| Crystal | Symmetry | Case | Theory | Result |
|---|---|---|---|---|
| WVS2Se2 | - | sheet, on the lattice of WMoS2Se2 | DFT-PBE | mean distance to the nearest neighbour 2.422 Å; height between the outermost atoms 3.396 Å; mean distance from the V site to its 6 nearest neighbours 2.432 Å |
| As2MgMn | R3m | in the unit cell of MgIrAs2 | DFT-PBE | mean distance to the nearest neighbour 2.404 Å; mean distance from the Mn site to its 4 nearest neighbours 2.384 Å |
| TiTaNbN3 | Imm2 | +3.6% shear strain between [010] and [100] | DFT-PBEsol | mean distance to the nearest neighbour 2.134 Å; shortest distance from Ti to its first shell of neighbours 2.086 Å; longest distance from Ti to its first shell of neighbours 2.164 Å |
| ordered Sn0.5Ge0.5O2 | P-421m | strained +3% in shear between [001] and [110] | DFT-PBEsol | mean distance to the nearest neighbour 1.925 Å; shortest distance from O to its first shell of neighbours 1.884 Å; longest distance from O to its first shell of neighbours 2.080 Å |